First-principles data

PBEsol gives perovskite F$_3$KMg a highest zone-center phonon frequency with LO-TO splitting of 552 cm-1.
LAK predicts that B20 FeGe (#198) (remark: in its own antiferromagnetic order) has a net spin moment of 0.00 μB/atom. When it is measured, the saturation moment per atom is 0.5 μB (B20, bulk, field-saturated helimagnet).